Compound; Case; Method; Remark; Energy relative to the polar orthorhombic Pca2_1 phase [meV per formula unit]
ZrO2 + 6.25 at.% Zn + 6.25 at.% W (cation basis), orthorhombic Pbca, antipolar; zero stress, one Zr28Zn2W2O64 special quasirandom structure (SQS); DFT-LDA; not checked against measurements; -6.3
(La, V)-codoped t-HfO2 (P42/nmc) with dopants on 9.38% and 9.38% of cation sites, respectively; zero stress, one Hf26La3V3O64 special quasirandom structure (SQS); HSE06 on r2SCAN+rVV10 geometries; "the same calculation in r2SCAN+rVV10 missed its lab check; the polar phase is strongly distorted; the tetragonal cell is distorted, and is tetragonal only on average"; -22.3
(Sr, W)-codoped t-Hf0.5Zr0.5O2 (P42/nmc) with dopants on 3.12% and 3.12% of cation sites, respectively; zero stress, one Hf15Zr15SrWO64 special quasirandom structure (SQS); DFT-LDA; the same calculation in r2SCAN+rVV10 missed its lab check; 21.4
Sr-Nb co-doped m-ZrO2 (P21/c), 6.25 cat% Sr and 12.5 cat% Nb; zero stress, one Zr26Nb4Sr2O64 special quasirandom structure (SQS); r2SCAN+rVV10; not checked against measurements; -43.6
non-polar orthorhombic (Pbcn) HfO2 with Ca on 3.12% of the cation sites and Mo on 3.12% of the cation sites; stress-free, one quasi-random Hf30CaMoO64 cell; GGA-PBEsol; not checked against measurements; 52.4
Hf0.75Zr0.25O2 in the tetragonal P42/nmc structure with Ca replacing 6.25% of the cations, charge-balanced by vacancies on 3.12% of the O sites; zero stress, one Hf23Zr7Ca2O62 special quasirandom structure (SQS); GGA-PBEsol; "the same calculation in r2SCAN+rVV10 missed its lab check; the tetragonal cell is distorted, and is tetragonal only on average"; -14.3
antipolar orthorhombic (Pbca) Hf0.5Zr0.5O2 with Se on 6.25% of the anion sites; zero stress, one Hf16Zr16O60Se4 special quasirandom structure (SQS); r²SCAN; "not checked against measurements; the antipolar phase is strongly distorted"; -21.6
Hf0.5Zr0.5O2 in the centrosymmetric orthorhombic Pbcn structure with scandium substituting for 3.12% of the cations and hydrogen for 1.56% of the anions; zero stress, one Zr16Hf15ScO63H special quasirandom structure (SQS); GGA-PBEsol; not checked against measurements; 92.8
(Y, W)-codoped t-ZrO2 (P42/nmc) with dopants on 12.5% and 6.25% of cation sites, respectively; zero stress, one Zr26Y4W2O64 special quasirandom structure (SQS); r2SCAN+rVV10; "this method missed its lab check; the tetragonal cell is distorted, and is tetragonal only on average"; -26.1
(Ge, Ce)-codoped t-ZrO2 (P42/nmc) with dopants on 6.25% and 6.25% of cation sites, respectively; zero stress, one Zr28Ge2Ce2O64 special quasirandom structure (SQS); GGA-PBEsol; the same calculation in r2SCAN+rVV10 missed its lab check; -53.4
t-phase ZrO2 (P42/nmc) doped with 12.5% Gd (cation-site basis) and 6.25% F (anion-site basis); zero stress, one Zr28Gd4O60F4 special quasirandom structure (SQS); DFT-LDA; the same calculation in r2SCAN+rVV10 missed its lab check; -6.7
P21/c Hf0.5Zr0.5O2 with S substituting for 1.56% of the anions; zero stress, one Hf16Zr16O63S special quasirandom structure (SQS); DFT-LDA; not checked against measurements; -47.0